Task: estimate the r2SCAN-D4/SMD//B3LYP-D4 result for hydrolytic cleavage of the silicon–germanium bond of the SiGe model compound Si(GeH3)(OH)2-GeH3 by H2O in an aqueous medium (3 further explicit waters, in pure water, associative path) (remark: this method missed its lab check; the change with temperature is unreliable; ωB97M-V's barriers for Ge and SiGe are far above those from measured etch rates).
Answer: log10 of the Eyring rate per bond in s⁻¹ (80 °C, in pure water) 1.7 and log10 of the Eyring rate per bond in s⁻¹ (160 °C, in pure water) 2.0

Q: What does LC-ωPBE-D3(BJ)/SMD//B3LYP-D4 give for the aqueous cleavage of the Si-O bond of Si(CH3)3-OSi(OH)3 (a cluster model of a silylated oxide or low-k film) by HF with HCl (3 further explicit waters, etchant at 1 mol/L, its parts already together, direct path with no adduct) (remark: this method missed its lab check; the change with temperature is unreliable)?
A: The log10 of the Eyring rate per bond in s⁻¹ (80 °C, 1 mol/L of preassociated etchant) is -2.8.

Q: What does r2SCAN-D4/SMD//B3LYP-D4 give for Ti–N bond cleavage in Ti(OH)3-NH2 (a cluster model of an oxidized titanium nitride surface) by HCl in aqueous solution (3 further explicit waters, etchant at 1 mol/L, its parts already together, a path on which the metal first binds the new group) (remark: this method missed its lab check; the change with temperature is unreliable; a lower path may exist; the metal has fewer neighbors than in many solids, so may react far more easily than its film; the metal may hold too few waters; ωB97M-V's barriers on metals are below measured ones)?
A: The log10 of the Eyring rate per bond in s⁻¹ (80 °C, 1 mol/L of preassociated etchant) is -3.1.

Task: estimate the PBE0-D3(BJ)/SMD//B3LYP-D4 result for the aqueous cleavage of the Si-O bond of Si(OH)3-OSiH3 (a cluster model of SiO2) by acid hydrolysis with H3O⁺ (1 further explicit water, etchant at 1 mol/L, associative path) (remark: this method missed its lab check; the change with temperature is unreliable; with so few waters the separated reactants lie too high, so the etchant seems too reactive).
Answer: log10 of the Eyring rate per bond in s⁻¹ (80 °C, 1 mol/L of etchant) -0.3 and log10 of the Eyring rate per bond in s⁻¹ (160 °C, 1 mol/L of etchant) 0.7

Task: estimate the PBE0-D3(BJ)/SMD//B3LYP-D4 result for Ge-O scission by HOAc (aqueous, GeO2 modeled as the cluster Ge(OH)3-OGe(OH)3) (3 further explicit waters, etchant at 1 mol/L, associative path) (remark: this method missed its lab check; the change with temperature is unreliable).
Answer: log10 of the Eyring rate per bond in s⁻¹ (80 °C, 1 mol/L of etchant) 4.6

Task: estimate the PBE0-D3(BJ)/SMD//B3LYP-D4 result for the aqueous cleavage of the Si-Br bond of SiH(SiH3)2-Br (a cluster model of silicon after a halogen's etch) by F⁻ (3 further explicit waters, etchant at 1 mol/L, associative path) (remark: this method missed its lab check; the change with temperature is unreliable; rough, as its top isn't a saddle).
Answer: log10 of the Eyring rate per bond in s⁻¹ (80 °C, 1 mol/L of etchant) 6.0

Task: estimate the PBE0-D3(BJ)/SMD//B3LYP-D4 result for the aqueous cleavage of the Si-Si bond of SiH2-SiH2 in the ring SiH2(SiH2)3 (a cluster model of amorphous silicon) by F⁻ (3 further explicit waters, etchant at 1 mol/L, associative path) (remark: this method missed its lab check; the change with temperature is unreliable).
Answer: log10 of the Eyring rate per bond in s⁻¹ (80 °C, 1 mol/L of etchant) 3.2

Q: What does PBE0-D3(BJ)/SMD//B3LYP-D4 give for the cleavage of the Si–H bond in the SiGe cluster model Si(GeH3)(SiH3)(OH)-H by aqueous F⁻ (3 further explicit waters, etchant at 1 mol/L, associative path) (remark: this method missed its lab check; the change with temperature is unreliable)?
A: The log10 of the Eyring rate per bond in s⁻¹ (80 °C, 1 mol/L of etchant) is -1.0.

Q: What does r2SCAN-D4/SMD//B3LYP-D4 give for aqueous W-O scission with HF2⁻ as the etching species (WO2(OH)-OWO2OH cluster for WO3) (3 further explicit waters, etchant at 1 mol/L, a path on which the metal first binds the new group) (remark: this method missed its lab check; the change with temperature is unreliable; rough, as its top isn't a saddle; the metal has fewer neighbors than in many solids, so may react far more easily than its film; the metal may hold too few waters; ωB97M-V's barriers on metals are below measured ones; forms with a further bridge, which can be much lower, were left out)?
A: The log10 of the Eyring rate per bond in s⁻¹ (80 °C, 1 mol/L of etchant) is 7.7.

Q: What does r2SCAN-D4/SMD//B3LYP-D4 give for the aqueous-phase hydrolysis of the Si-O linkage by H3O⁺ in the Si(OH)F2-OSi(OH)3 cluster representing SiO2 (3 further explicit waters, etchant at 1 mol/L, associative path) (remark: this method missed its lab check; the change with temperature is unreliable; probably too high, as the hydronium must stay beside the bond)?
A: The log10 of the Eyring rate per bond in s⁻¹ (80 °C, 1 mol/L of etchant) is 1.5 and the log10 of the Eyring rate per bond in s⁻¹ (160 °C, 1 mol/L of etchant) is 1.5.

Q: What does ωB97M-V/C-PCM//B3LYP-D4 give for the cleavage of the Hf–O bond by HCl in water for the Hf(OH)2F-OHf(OH)3 cluster model of HfO2 (3 further explicit waters, etchant at 1 mol/L, its parts already together, a path on which the metal first binds the new group) (remark: this method missed its lab check; the change with temperature is unreliable; the metal has fewer neighbors than in many solids, so may react far more easily than its film; the metal may hold too few waters; ωB97M-V's barriers on metals are below measured ones; forms with a further bridge, which can be much lower, were left out)?
A: The log10 of the Eyring rate per bond in s⁻¹ (80 °C, 1 mol/L of preassociated etchant) is 2.6.

Task: estimate the r2SCAN-D4/SMD//B3LYP-D4 result for the Ge(GeH3)2(OH)-GeH3 + HF reaction in water (Ge-Ge cleavage, Ge cluster model) (3 further explicit waters, etchant at 1 mol/L, direct path with no adduct) (remark: this method missed its lab check; the change with temperature is unreliable; ωB97M-V's barriers for Ge and SiGe are far above those from measured etch rates).
Answer: log10 of the Eyring rate per bond in s⁻¹ (80 °C, 1 mol/L of etchant) -8.0

Q: What does r2SCAN-D4/SMD//B3LYP-D4 give for the reaction in which H2O2 in water oxidizes the indium–nitrogen bond of the InN model cluster In(OH)2(H2O)-NH2 (3 further explicit waters, etchant at 1 mol/L, multistep oxidation) (remark: this method missed its lab check; the change with temperature is unreliable; the metal has fewer neighbors than in many solids, so may react far more easily than its film; the metal may hold too few waters; ωB97M-V's barriers on metals are below measured ones)?
A: The log10 of the Eyring rate per bond in s⁻¹ (80 °C, 1 mol/L of etchant) is -2.3.

Task: estimate the r2SCAN-D4/SMD//B3LYP-D4 result for the oxidation of the Si–H bond in the SiGeSn cluster model Si(SiH3)(SnH3)(OH)–H by H2O2 in aqueous solution (3 further explicit waters, etchant at 1 mol/L, one-step oxidation) (remark: this method missed its lab check; the change with temperature is unreliable; B3LYP-D4 and ωB97M-V disagree, so the saddle may be misplaced; a lower path may exist).
Answer: log10 of the Eyring rate per bond in s⁻¹ (80 °C, 1 mol/L of etchant) -0.8

Q: What does ωB97M-V/C-PCM//B3LYP-D4 give for hydrolytic Si–N scission by liquid H2O in a Si(NH2)3-NHSiF3 cluster representing silicon nitride (3 further explicit waters, in pure water, associative path) (remark: this method missed its lab check; the change with temperature is unreliable; probably overstates the barrier, as another protonated group would leave first; ωB97M-V's Si-N barriers are far below those from measured etch rates)?
A: The log10 of the Eyring rate per bond in s⁻¹ (80 °C, in pure water) is -1.5 and the log10 of the Eyring rate per bond in s⁻¹ (160 °C, in pure water) is -0.4.

Task: estimate the PBE0-D3(BJ)/SMD//B3LYP-D4 result for the aqueous cleavage of the Si-Si bond of Si(SiH3)2(OH)-SiH3 (a cluster model of silicon) by F⁻ (2 further explicit waters, etchant at 1 mol/L, associative path) (remark: this method missed its lab check; the change with temperature is unreliable).
Answer: log10 of the Eyring rate per bond in s⁻¹ (80 °C, 1 mol/L of etchant) 3.7